Calculated properties

We ran DFT (r2SCAN) on Zr2NbC3 (C2/m) and found that its enthalpy of formation is -0.90 eV per atom.
We ran DFT (r2SCAN) on Ni3Ge2Si (P21/c) and found that its enthalpy of formation is -0.32 eV per atom.
When Ca4Be3(SeO4)F12 (P-4) is calculated with r2SCAN+rVV10, the enthalpy of formation is -3.42 eV per atom.
When Ba6Cm2Mo3O18 (R-3) is calculated with r2SCAN+U, the enthalpy of formation is -2.89 eV per atom.
We ran DFT (r2SCAN) on copper (Cu) and found that its enthalpy of formation is 0.00 eV per atom.
We ran BEEF-vdW on Cr2Zr2SiO12 (Pbcn) and found that its enthalpy of formation is -2.52 eV per atom.
We ran vdW-DF3-opt2 on ScSCl (Pmmn) and found that its enthalpy of formation is -2.18 eV per atom.
When Sc8B8N3Cl (P3m1) is calculated with DFT (r2SCAN), the enthalpy of formation is -1.34 eV per atom.